Formula; Space group; Method; Remark; Highest Γ-point phonon frequency [cm^-1]
tetragonal PtRh2V3; P4/mmm; MACE-MPA-0 (machine-learned potential); without LO-TO splitting; 245
tetragonal AsPd5V; P4/mmm; DFT-r2SCAN; without LO-TO splitting; 239
trigonal Sb2TeY3; P-3m1; DFT-HSE06; without LO-TO splitting; 179
Ta4W5; I4/mmm; EAM (force field); without LO-TO splitting; 189